{"compound": "rhombohedral molybdenum disulfide", "system": "substitutional Sr on the Mo site (Sr_Mo)", "method": "hybrid DFT (HSE06)", "dNN(Sr–S) at q = 0 [Å]": 2.69, "Δr(Sr) from the lattice site, q = 0 [Å]": 0.13, "dNN(Sr–S) at q = -1 [Å]": 2.69, "Δr(Sr) from the lattice site, q = -1 [Å]": 0.06, "dNN(Sr–S) at q = -2 [Å]": 2.68, "Δr(Sr) from the lattice site, q = -2 [Å]": 0.03}
{"compound": "magnesium oxide", "system": "substitutional Na on the Mg site paired with substitutional Ga on the Mg site (Na_Mg–Ga_Mg), charge -1, spin 1/2, about C2v symmetry, nucleus: Ga with 6 O at 2.08 to 2.29 Å, part of the defect and with the most spin", "method": "r2SCAN on HSE06 geometries", "remark": "this charge is never the stable one; the isotropic part lacks core polarization; in a test radical the isotropic part was over 25% off the all-electron value", "gallium-69 contact hyperfine constant [MHz]": 7899, "anisotropic part (A∥ − a_iso)/2 of the ⁶⁹Ga hyperfine interaction [MHz]": 5.60}
{"compound": "monoclinic HfO2", "space_group": "P21/c", "system": "W on Hf's site next to a vacancy of O, charge +1, spin 1/2, on the O site with 4 Hf at a mean 2.20 Å, about C1 symmetry, nucleus: W with 6 O at 1.94 to 2.21 Å, part of the defect and with the most spin", "method": "DD-PBE0 on HSE06 geometries", "remark": "transition-metal guests' couplings missed their lab check; the orbital term is left out, and may be large; the isotropic part lacks core polarization", "axial hyperfine parameter b for ¹⁸³W (with A∥ = a + 2b) [MHz]": -32.0}
{"compound": "interstitial hydrogen near the interface between amorphous HfO2 and the underlying amorphous SiO2", "system": "on the a-HfO2 side, 0.8 Å from interface 1, bonds: 1 O at charge +1, 2 Hf at charge -1", "method": "TASK", "remark": "one site in one model; the same calculation in HSE06 missed its lab check", "(+1/-1) charge transition level above the a-HfO2 VBM [eV]": 3.21}
{"compound": "the aqueous cleavage of the Sn-O bond of Sn(OH)F2-OSn(OH)3 (a cluster model of SnO2) by F⁻", "system": "3 further explicit waters, etchant at 1 mol/L, a path on which the metal first binds the new group", "method": "PBE0-D3(BJ)/SMD//B3LYP-D4", "remark": "this method missed its lab check; the metal has fewer neighbors than in many solids, so may react far more easily than its film; the metal may hold too few waters; ωB97M-V's barriers on metals are below measured ones; forms with a further bridge, which can be much lower, were left out", "maximum Gibbs energy rise from the reactants or any minimum to a later transition state at 25 °C [kJ/mol]": 65.0, "common logarithm of the transition-state theory (TST) rate per bond per second in 1 molar etchant at 25 °C": 1.4}
{"compound": "zincblende boron phosphide", "space_group": "F-43m, No. 216", "system": "substitutional Au on the B site (Au_B)", "method": "DD-RSH-CAM", "remark": "a charge may not be stable", "q_max (stable charge states) [e]": 2}
{"compound": "bulk SnF4", "space_group": "I4/mmm", "system": "etch reaction SnF4(s) + 3 HI(g) → SnFI3(g) + 3 HF(g)", "method": "RPBE//r2SCAN+rVV10", "remark": "only r2SCAN+rVV10 has a lab check's verdict", "ΔE_rxn per atom removed (overall reaction) [eV]": -1.61}
{"compound": "H at a subsurface interstitial site of Mo(100)", "system": "1.3 H/nm², most stable site at a depth of 2.15–4.3 Å", "method": "rev-vdW-DF2", "greatest distance moved by a host atom [Å]": 0.12, "strain energy in the host matrix [eV]": 0.22}